First-principles data

Task: estimate the DFT-PBEsol result for O substituting for Cl in rorisite (CaFCl) [P4/nmm] (under +1.2% of biaxial strain in the (001) plane, 1 in 8).
Answer: net μ_spin per cell 1 μB and largest atomic spin magnetic moment 0.899 μB

Q: What does DFT-PBEsol give for Ta4MoVC6 [C2/m, monoclinic]?
A: The V/N is 10.5 A^3/atom.